elementary step AlCl2I* → AlCl2* + I* at the Al/Sc-terminated (111) surface of Al3Sc | RPBE//rev-vdW-DF2 | activation barrier relative to the adsorbed reactant 0.11 eV | transition-state level on the energy profile, with the gas-phase reactant as zero -1.08 eV
reaction Al(N(CH3)2)Cl2* → AlCl2* + N(CH3)2* on Al-terminated θ-CuAl2(001) | r2SCAN+rVV10//rev-vdW-DF2 (remark: the same calculation in rev-vdW-DF2 missed its lab check) | activation barrier relative to the adsorbed reactant 1.22 eV | transition-state level on the energy profile, with the gas-phase reactant as zero -1.24 eV
reaction MoCp(CO)2(NO)* → Mo(cyclo[CCHCHCHCH])(CO)2(NO)* + H* on Mo(110) | RPBE//rev-vdW-DF2 (remark: it probably has a faster way to split) | activation barrier relative to the adsorbed reactant 2.31 eV | transition-state level on the energy profile, with the gas-phase reactant as zero -1.19 eV
O<sub>2</sub>(a) → 2 O(a) over Ir(111) predosed with O to 5.8 atoms/nm², 1.03 nm² cell | r2SCAN+rVV10//rev-vdW-DF2 (remark: the same calculation in rev-vdW-DF2 missed its lab check on clean surfaces' barriers) | activation barrier relative to the adsorbed reactant 0.22 eV | reverse activation energy relative to the separately adsorbed products 2.29 eV | transition-state energy relative to that on the clean surface, both referenced to the gas phase 0.24 eV
Mo(NH)Cl<sub>3</sub>(ad) → MoNCl<sub>3</sub>(ad) + H(ad) on β-Mo<sub>2</sub>N(001) (Mo/N-terminated) | RPBE//rev-vdW-DF2 (remark: the program warned about an electronic state) | activation barrier relative to the adsorbed reactant 1.06 eV
the reaction HCOOH* → HCO* + OH* on Ru(0001) precovered with 1.3 PhEt per nm², 1.59 nm² cell, PhEt: ethylbenzene | RPBE//rev-vdW-DF2 | activation barrier relative to the adsorbed reactant 0.50 eV
splitting of surface-bound C<sub>2</sub>H<sub>2</sub> into 2 surface-bound CH fragments on rhodium(111) with a pre-existing oxygen coverage of 11.9 atoms per nm², 1.01 nm² cell | optB88-vdW//rev-vdW-DF2 (remark: the same calculation in rev-vdW-DF2 missed its lab check on clean surfaces' barriers; the layer rearranges into a higher form than its reference, and a lower one may exist) | activation barrier relative to the adsorbed reactant 1.60 eV | reverse activation energy relative to the separately adsorbed products 1.51 eV
surface dissociation step AlClI<sub>2</sub>* + * → AlI<sub>2</sub>* + Cl* on Al/Rh-terminated RhAl(110) | r2SCAN+rVV10//rev-vdW-DF2 (remark: the same calculation in rev-vdW-DF2 missed its lab check; a pose with a barely broken bond is lower; the saddle has no imaginary mode on a rigid slab) | activation barrier relative to the adsorbed reactant 0.05 eV
CH<sub>3</sub>NCH<sub>2</sub>* → CH<sub>2</sub>NCH<sub>2</sub>* + H* on the Si-terminated tetragonal MoSi<sub>2</sub>(112) surface | RPBE//rev-vdW-DF2 | activation barrier relative to the adsorbed reactant 0.68 eV | transition-state level on the energy profile, with the gas-phase reactant as zero -0.16 eV
the reaction Ta(NH)Br3* → TaBr3* + NH* on N-terminated ε-TaN(10-11) | optB88-vdW//rev-vdW-DF2 (remark: the same calculation in rev-vdW-DF2 missed its lab check; the saddle has no imaginary mode on a rigid slab; the barrier may be too low, as DFT didn't follow the whole path) | activation barrier relative to the adsorbed reactant 0.53 eV
the reaction HCOO* → CO2* + H* on Ni(111) | RPBE//rev-vdW-DF2 | activation barrier relative to the adsorbed reactant 1.16 eV
SiHF<sub>3</sub>* dissociation to SiHF<sub>2</sub>* + F* on Si-terminated RhSi(011), a MnP-type structure indexed with b < a < c | RPBE//rev-vdW-DF2 (remark: only an estimate, as no saddle converged; the reactant is unbound in this method, so this means little) | activation barrier relative to the adsorbed reactant 0.21 eV
the reaction CH3NC* → CH2NC* + H* on Co/Si-terminated CoSi(100) | RPBE//rev-vdW-DF2 | activation barrier relative to the adsorbed reactant 1.44 eV
decomposition of adsorbed HI to H and I adatoms over nickel-terminated delta-Ni<sub>2</sub>Si(100) (lattice constants ordered b < a < c) | RPBE//rev-vdW-DF2 (remark: the saddle is mainly another motion than the bond's breaking) | activation barrier relative to the adsorbed reactant 0.08 eV | transition-state level on the energy profile, with the gas-phase reactant as zero -0.25 eV
CH<sub>3</sub>CH* → CH<sub>3</sub>C* + H* on the Si-terminated CoSi<sub>2</sub>(111) surface | optB88-vdW//rev-vdW-DF2 (remark: the same calculation in rev-vdW-DF2 missed its lab check) | activation barrier relative to the adsorbed reactant 1.44 eV
SiF<sub>4</sub>* → SiF<sub>3</sub>* + F* on the Si-terminated NiSi<sub>2</sub>(111) surface | rev-vdW-DF2 (remark: this method missed its lab check) | activation barrier relative to the adsorbed reactant 0.97 eV | transition-state level on the energy profile, with the gas-phase reactant as zero 0.76 eV
reaction Ru(cyclo[C(CHCH3)CHCHCHCH])* → Ru* + cyclo[C(CHCH3)CHCHCHCH]* on Ru/Si-terminated CsCl-type RuSi(110) | RPBE//rev-vdW-DF2 | activation barrier relative to the adsorbed reactant 2.21 eV
dissociation of SiI<sub>3</sub>* into SiI<sub>2</sub>* and I* on the Si-terminated TiSi(210) surface (lattice parameters b < c < a) | r2SCAN+rVV10//rev-vdW-DF2 (remark: the same calculation in rev-vdW-DF2 missed its lab check; an adsorbate has partly split; further bonds break past the saddle) | activation barrier relative to the adsorbed reactant 0.05 eV
dissociation of adsorbed Al(C<sub>2</sub>H<sub>5</sub>)<sub>2</sub>F into adsorbed Al(C<sub>2</sub>H<sub>5</sub>)F and C<sub>2</sub>H<sub>5</sub> on the Al-terminated Al<sub>3</sub>Ta(110) surface | optB88-vdW//rev-vdW-DF2 (remark: the same calculation in rev-vdW-DF2 missed its lab check; the top lies below the separated reactants or products) | activation barrier relative to the adsorbed reactant 0.05 eV | transition-state level on the energy profile, with the gas-phase reactant as zero -1.70 eV
the reaction Al(CH3CH(CH2)CH3)2Cl* → Al(CH3CH(CH2)CH3)2* + Cl* on Al/Ni-terminated NiAl(110) | RPBE//rev-vdW-DF2 (remark: the saddle has no imaginary mode on a rigid slab) | activation barrier relative to the adsorbed reactant 0.39 eV | transition-state level on the energy profile, with the gas-phase reactant as zero 0.48 eV
dissociation of adsorbed CH<sub>3</sub>N(CH)CH<sub>2</sub> into adsorbed CH<sub>3</sub>NCH<sub>2</sub> and CH on the Al-terminated RuAl(100) surface | optB88-vdW//rev-vdW-DF2 (remark: the same calculation in rev-vdW-DF2 missed its lab check) | activation barrier relative to the adsorbed reactant 0.95 eV
fragmentation of adsorbed SiH<sub>4</sub> into adsorbed SiH<sub>3</sub> and one hydrogen adatom on the Si-terminated (111) face of C54 TiSi<sub>2</sub> precovered with bromine at an areal density of 8.8 atoms/nm², 1.36 nm² cell | optB88-vdW//rev-vdW-DF2 (remark: the same calculation in rev-vdW-DF2 missed its lab check on clean surfaces' barriers; the surface itself rearranges; the layer rearranges into a lower form than its reference; the layer has a lower arrangement that the search missed; the barrier may be too high, as the path starts above the reactants' lowest state; counts from the reactant's rearranged layer; the top may be too high, as its layer is in a higher form than the reactant's; the search may have missed a lower arrangement of the layer; may include a further rebuilding of the surface; the layer is metastable) | activation barrier relative to the adsorbed reactant 1.47 eV
reaction Al(EtCp)Cl* → AlCl* + (EtCp)* on Al/Ir-terminated IrAl(110) | optB88-vdW//rev-vdW-DF2 (remark: the same calculation in rev-vdW-DF2 missed its lab check) | activation barrier relative to the adsorbed reactant 0.20 eV
the reaction Me-amd* → CH3CNCH3* + CH3N* on Si-terminated IrSi(011) (axes b < a < c), Me-amd: N,N'-dimethylacetamidinate | r2SCAN+rVV10//rev-vdW-DF2 (remark: the same calculation in rev-vdW-DF2 missed its lab check) | activation barrier relative to the adsorbed reactant 0.80 eV
surface dissociation step CH<sub>2</sub>NCCH* + * → CHCNCH* + H* on Al/Co-terminated CoAl(110) | r2SCAN+rVV10//rev-vdW-DF2 (remark: the same calculation in rev-vdW-DF2 missed its lab check; the slab's lower magnetic state isn't used) | activation barrier relative to the adsorbed reactant 0.37 eV | transition-state level on the energy profile, with the gas-phase reactant as zero -3.53 eV
the reaction WOF2* → WF2* + O* on W(110) | rev-vdW-DF2 (remark: this method missed its lab check; the barrier may be too low, as DFT didn't follow the whole path) | activation barrier relative to the adsorbed reactant 0.33 eV | transition-state level on the energy profile, with the gas-phase reactant as zero -4.31 eV
the reaction N(CH3)3* → CH3N(CH2)CH3* + H* on Pt(111) | r2SCAN+rVV10//rev-vdW-DF2 (remark: the same calculation in rev-vdW-DF2 missed its lab check) | activation barrier relative to the adsorbed reactant 0.88 eV | transition-state level on the energy profile, with the gas-phase reactant as zero -0.83 eV
surface reaction CH<sub>2</sub>NH_ads → CH<sub>2</sub>_ads + NH_ads on tetragonal WSi<sub>2</sub>(112), Si termination | rev-vdW-DF2 (remark: this method missed its lab check) | activation barrier relative to the adsorbed reactant 1.35 eV | transition-state level on the energy profile, with the gas-phase reactant as zero -0.48 eV